Simulation summary

[HSE06 on r2SCAN+rVV10 geometries] perovskite compound SrTiO3, (110)-oriented film under +3% biaxial strain, space group Cc (remark: not checked against measurements): calculated band gap = 3.8 eV
[r²SCAN] zincblende GaAs in No. 216, vacancy–B complex (V_{As}–B_{Ga}), defect charge of +1 (remark: such values missed their lab check; one k-point can split like atoms by about 0.3 eV): initial-state As 3d binding-energy shift from the perfect crystal (mean over 3 atoms 2.7 Å from the defect's centre) = 0.52 eV, initial-state As 3d binding-energy shift from the perfect crystal (mean over 2 atoms 4.0 Å from the defect's centre) = 0.24 eV, initial-state As 3d binding-energy shift from the perfect crystal (mean over 2 atoms 4.2 Å from the defect's centre) = 0.09 eV
[r2SCAN+rVV10] layered hexagonal (held flat) Al0.83Sc0.17N with Y on 16.7% of the cation sites, stress-free, one quasi-random Al32Sc8Y8N48 cell: volume per cation site = 23.08 Å³, c/a ratio = 1.273
[HSE06] O vacancy near the interface of Hf0.5Zr0.5O2/SiO2 on Si(001), 0.1 Å into the amorphous SiO2 from interface 2, the first interface of SiO2 with Hf0.5Zr0.5O2, total charge +1, reaction: H in the O vacancy → the vacancy + H on a nearby anion (remark: one path at one site in one model; not checked against measurements): forward barrier = 2.15 eV
[ωB97M-V//ωB97X-D3(BJ)] gas-phase ion-pair formation e⁻ + InF3(NHMe2) → InF3⁻ + HNMe2⁺ + e⁻ (remark: not checked against measurements): thermochemical threshold energy at 0 K = 7.38 eV
[RPBE] interstitial O at an asymmetric Σ75 (3 -4 0)/(2 -11 10) GB in fcc Cu, 52.2°, rank 2 among 96 sites, lowest MLIP energy first, solute density 1.04 nm⁻² (remark: not checked against measurements): segregation energy from its most stable site in bulk Cu (negative if bound) = -0.98 eV
[r2SCAN-D4//ωB97X-D3(BJ)] gas-phase dissociative ionization e⁻ + Ge(OMe) → Ge + OCH3⁺ (rearranged) + 2 e⁻ (remark: not checked against measurements; an atom's spin-orbit lowering may be too small): thermochemical threshold energy at 0 K = 11.04 eV
[B2GP-PLYP-D3(BJ)//ωB97X-D3(BJ)] gaseous SiF3(NCO), name: trifluoro(isocyanato)silane (remark: not checked against measurements): vertical ionization energy = 12.59 eV, adiabatic ionization energy = 11.98 eV, adiabatic electron affinity = 0.19 eV, anion vertical detachment energy = 2.07 eV